Computed values

Crystal & Method & Remark & Thermodynamic threshold energy at 0 K [eV] \\
\hline
gas-phase ion-pair formation e⁻ + TaCl4(OSiMe3) → TaCl3(OSiMe3)⁺ + Cl⁻ + e⁻ & B2GP-PLYP-D3(BJ)//ωB97X-D3(BJ) & not checked against measurements & 6.60 \\
the gas-phase ion-pair formation e⁻ + SiF(NMe2) → SiF⁺ + NMe2⁻ + e⁻ & B2GP-PLYP-D3(BJ)//ωB97X-D3(BJ) & not checked against measurements & 11.05 \\